DFT results

Crystal & Symmetry & Case & lab value & Theory & Remark & Formation enthalpy [eV per atom] \\
\hline
MgZnCl4 & P2/m & - & - & rVV10 & - & -1.7 \\
LuYO3 & P-3m1, #164 & - & - & PBE & doubtful: it includes the strain energy of another functional's geometry & -3.5 \\
ZrSi & Cmmm, #65 & - & ZrSi (phase not stated): formation enthalpy = -155 kJ/mol (298 K) & MACE-MPA-0 (machine-learned potential) & - & -0.6 \\
WPb2O5 & C2/m, #12 & - & - & PBEsol & - & -1.7 \\
HgZn2STe2 & P3m1, #156 & - & - & PET-MAD-S 1.6 (machine-learned potential) & - & -0.5 \\
TaHfGe2 & P4/mmm, #123 & - & - & r2SCAN & - & -0.3 \\
Bi4N3F3 & C2/m & - & - & SevenNet-0 (machine-learned potential) & - & -0.6 \\
ReNbB & Fmmm, #69 & - & - & SevenNet-l3i5 (machine-learned potential) & - & -0.4 \\
ScHfB2 & Pmc21, #26 & - & - & PET-MAD-S 1.6 (machine-learned potential) & - & -0.7 \\
NbGaPb2O6 & P4/mmm, #123 & - & - & revPBE & doubtful: it includes the strain energy of another functional's geometry & -1.7 \\
MoW2S9 & Cmmm, #65 & - & - & PBE & doubtful: it includes the strain energy of another functional's geometry & 0.0 \\
Mn4Te3Se & R-3m, #166 & - & - & PBE & doubtful: it includes the strain energy of another functional's geometry & -0.1 \\
Sn4Mg7Ca & P-43m, #215 & - & - & PBE & - & -0.2 \\
ZrSiO4 & Cmmm, #65 & - & ZrSiO4 (phase not stated): formation enthalpy = -2033.4 kJ/mol, or -3.5125 eV/atom (298 K) & r2SCAN+rVV10 & doubtful: it includes the strain energy of another functional's geometry & -3.2 \\
PtCo2Ru2Si10 & R3m, #160 & - & - & r2SCAN & - & -0.4 \\
cubic pyrochlore Pt2Gd2O7 & - & - & - & PBE+U & - & -2.4 \\
Ti2CsP2 & I4/mmm, #139 & - & - & PBEsol & - & -0.8 \\
SiO2 & I41/amd & - & SiO2 (low quartz (α-quartz), P3121): formation enthalpy = -910.9 kJ/mol (298 K) & r2SCAN & - & -2.8 \\
Pt4MoTaSi6 & Pm, #6 & - & - & LDA & doubtful: it includes the strain energy of another functional's geometry & -0.7 \\
NbTaO5 & I4mm, #107 & - & - & LDA & - & -2.9 \\
Sn2AuCu2Ag & I4mm, #107 & - & - & revPBE+D3(BJ) & doubtful: it includes the strain energy of another functional's geometry & 0.0 \\
Hf2LaKO6 & Amm2, #38 & input structure: Amm2 (No. 38) & - & PW91 & doubtful: it includes the strain energy of another functional's geometry & -3.3 \\
NbCaAsO6 & P312, #149 & - & - & PBE & - & -2.3 \\
AlNi6Mn & P4/mmm, #123 & - & - & PBEsol & - & -0.3 \\